Calculated properties

wolframite-type ScTaO4 (P2/c); r2SCAN+rVV10; density: 6.94 g/cm³; cohesive energy: 7.49 eV/atom
NSb (Cmc2_1, #36), without spin polarization; r2SCAN+rVV10; density: 6.13 g/cm³; cohesive energy: 3.49 eV/atom
Ag3BiTe4 (C2/m, #12); r2SCANh; density: 7.77 g/cm³; energy above competing phases: 72 meV/atom
zircon-type O4ScV (I4_1/amd, #141); r2SCAN+rVV10; density: 3.81 g/cm³; energy above competing phases: -81 meV/atom; cohesive energy: 6.59 eV/atom [experiment: density = 3600 kg/m³]